Computed values

DFT (r2SCAN) gives Co8Ti (I4/mmm) ([001] axis strained uniaxially by -2.4%) (remark: doubtful) an electronic DOS in a window of about ±0.2 eV centered on the Fermi energy of 0.807 states/eV per atom, a spin polarisation near the Fermi level of -73.01 % and a largest local spin magnetic moment μ_spin of 1.680 Bohr magnetons. DFT (r2SCAN) gives Al6CuRu2 (C2/m) (pressure: 2.5 GPa) an electronic DOS in a window of about ±0.2 eV centered on the Fermi energy of 0.185 states/eV per atom. hybrid DFT (HSE06) gives TiRu4Nb3 (I4/mmm) an electronic DOS in a window of about ±0.2 eV centered on the Fermi energy of 0.701 states/eV per atom. r2SCAN+SOC predicts that FeW4 (I4/m) has an electronic DOS in a window of about ±0.2 eV centered on the Fermi energy of 0.539 states/eV per atom, a largest local spin magnetic moment μ_spin of 2.545 Bohr magnetons and a maximum absolute site-resolved orbital moment m_orb of 0.155 Bohr magnetons. DFT (LDA) gives Al5CuAgRh (P3m1) an electronic DOS in a window of about ±0.2 eV centered on the Fermi energy of 0.348 states/eV per atom. LAK predicts that NiAs-type SnAu ((0001) in-plane biaxial strain of +2%) has an electronic DOS in a window of about ±0.2 eV centered on the Fermi energy of 0.338 states/eV per atom, a Fermi velocity averaged over the Fermi surface of 11.64 10⁵ m/s, an energy difference ΔE with respect to the unstrained lattice of 5.307 meV/atom and a mean biaxial stress (tension positive) of 1.699 GPa. MVS gives SnMoSe4 (Cm) an electronic DOS in a window of about ±0.2 eV centered on the Fermi energy of 0.378 states/eV per atom. DFT-PBEsol gives AuGeSb (F-43m) (+2% uniaxial strain along [110]) an electronic DOS in a window of about ±0.2 eV centered on the Fermi energy of 0.275 states/eV per atom, a Fermi velocity averaged over the Fermi surface of 7.691 10⁵ m/s, an energy difference ΔE with respect to the unstrained lattice of 1.096 meV/atom and a σ (uniaxial, tension positive) of 0.921 GPa. DFT (LDA) predicts that Ir5Al (P4/mmm) (on the lattice of Au5Al) has an electronic DOS in a window of about ±0.2 eV centered on the Fermi energy of 1.404 states/eV per atom. DFT-PBEsol gives Pt5Co (Amm2) an electronic DOS in a window of about ±0.2 eV centered on the Fermi energy of 1.407 states/eV per atom, a spin polarisation near the Fermi level of -35.90 % and a largest local spin magnetic moment μ_spin of 2.135 Bohr magnetons. DFT (r2SCAN) predicts that RhCu7 (P-6m2) (at 2.5 GPa) has an electronic DOS in a window of about ±0.2 eV centered on the Fermi energy of 0.369 states/eV per atom. DFT-PBEsol predicts that Mo5Mn4V (P4/mmm) has an electronic DOS in a window of about ±0.2 eV centered on the Fermi energy of 1.214 states/eV per atom, a modulus of rigidity (Hill average) of 86.39 GPa, a Young's modulus (Voigt–Reuss–Hill average) of 234.9 GPa, an elastic stiffness constant C11 of 386.3 GPa, an elastic stiffness constant C12 of 227.3 GPa and an elastic stiffness constant C13 of 219.2 GPa.